Calculated properties

Task: estimate the r2SCAN result for K2TlRh3F12 (R-3m).
Answer: m_e* 6.20 mₑ